Ge [Fd-3m, cubic], helium interstitial at the 30° Shockley partial, Burgers vector 1/6⟨112⟩, line along ⟨110⟩, glide plane (111), core structure: glide set, with its core atoms paired along the line, one defect per 16.1 Å of line by r2SCAN (remark: this method missed its lab check in Si) → Eb to the dislocation (Eb > 0 attractive), EF − E_VBM = 0.09 eV 0.56 eV, Eb to the dislocation (Eb > 0 attractive), EF − E_VBM = 0.23 eV 0.56 eV
4H-SiC, C–Cl defect pair (C_Si–Cl_C), at the h site of C and the k site of Si, spin moment 0 μB in charge state +1 and 1 μB in charge state 0 by HSE06 (remark: depends on the cell's size; such values missed their lab check) → full width at half maximum of the emission band at 0 K for hole capture at charge 0 0.47 eV
ZnSe, Se on the Zn site (Se_Zn), spin-polarized, total moment 0 μB at charge state 0 and 1 μB at charge state -1 by HSE06 (remark: such values missed their lab check) → relaxation energy in charge state 0, from the equilibrium geometry of charge state -1 1.01 eV
ScAl7N8 [Cm], Pt on Sc's site, an ordered alloy by r2SCAN → nearest-neighbor Pt-N distance (charge state -1) 2.06 Å, Pt off-site displacement, q = -1 0.43 Å, nearest-neighbor Pt-N distance (charge state -2) 2.06 Å, Pt off-site displacement, q = -2 0.56 Å, nearest-neighbor Pt-N distance (charge state -3) 2.08 Å, Pt off-site displacement, q = -3 0.65 Å
Zn_6 cluster adsorbed on the α-cristobalite SiO2(101) surface at a coverage of 4.9 single silanols/nm², minimum-energy piled-up or vertical arrangement by r²SCAN+rVV10 → minimum intra-cluster Zn-Zn bond length 2.53 Å, shortest adsorbate–O(surface) distance 2.41 Å, Σq_Bader over the cluster atoms 0.18 e, Σm_Hirshfeld over the cluster atoms (spin only) 0.0 μ_B, cluster–support adhesion energy, E_adh (gas-phase cluster fixed in the adsorbed geometry as reference, positive for binding) 0.85 eV
TS(CoCl2 + SiHCl3 → Co(SiCl3)Cl + HCl, gas-phase silylation), quartet path by ωB97X-D3(BJ) → Co···Cl separation in the bond undergoing cleavage 2.41 Å, Mayer bond order for the Co-Cl bond being cleaved 0.48, H···Si separation in the bond undergoing cleavage 2.14 Å, Mayer bond order for the H-Si bond being cleaved 0.19, interatomic distance R(Co-Si) of the incipient bond 2.39 Å, MBO of the forming Co–Si bond 0.66
GaF3(01-12) at its fivefold site, reaction Ga* + 3 F* + 2 SiH4(g) → Ga vacancy + GaH2F(g) + 2 SiH3F(g) at a top Ga atom (originally bonded to 5 F), 2.01 nm^2 surface supercell by RPBE//r²SCAN+rVV10 (remark: r2SCAN+rVV10 missed its lab check on which materials etch) → overall reaction energy per removed atom 1.17 eV
cristobalite-like GeSe2 [I-42d, tetragonal], W interstitial defect (W_i), using elemental reference phases for the atomic chemical potentials by r²SCAN+rVV10 with HSE06 band edges (remark: a lower state may be missing; not checked against measurements) → formation energy ΔEf with the Fermi level at the center of the bandgap 2.89 eV, most stable charge state with the Fermi level at midgap 1 e